DFT results

Compound; Space group; Theory; Remark; Formation energy referenced to the R32 phases of Sr3In4O9 and Ca3In4O9 [meV/atom]
rhombohedral Ca2In4O9Sr; R32, No. 155; PBEsol; doubtful: the cell and its end members may not have kept one structure; -2.300